C_Si defect near the polar-face SiO₂/4H-SiC interface, 0.8 Å into the 4H-SiC from interface 1, the Si face, (0001), of 4H-SiC against SiO2, at a site bonded to 3 C + 1 O; HSE06 (remark: one site in one model; a metastable level; includes a wider rearrangement of the stack; its depth differs with its charge; this method missed its lab check; includes rebonding); ε_vert(+2 → +1) − E_VBM of 4H-SiC 1.97 eV; Franck-Condon relaxation energy in charge state +1 after the vertical transition from +2 1.13 eV; mass-weighted structural difference between the equilibrium geometries in charge states +2 and +1 5.3 amu^½ Å
missing O atom near the interface of Al₂O₃ with 4H-SiC(0001), interface 1, 4H-SiC (0001) (Si face)/amorphous Al₂O₃, d = 3.4 Å into the Al₂O₃, site bonded to 3 Al atoms; HSE06 (remark: one site in one model; a metastable level; includes a wider rearrangement of the stack; not converged with the cell's size; this method missed its lab check; includes rebonding); ε_vert(+1 → 0) − E_VBM of 4H-SiC 3.11 eV; Franck-Condon relaxation energy in charge state 0 after the vertical transition from +1 2.02 eV; mass-weighted structural difference between the equilibrium geometries in charge states +1 and 0 15.5 amu^½ Å